HSE06 at r2SCAN's lattice predicts that the In-P pair (In_Cd–P_Te) in sphalerite-type CdTe (defect charge 0, point group C3v) has a bond length P-In (at the defect, 64-site cell, one k-point) of 2.519 Å.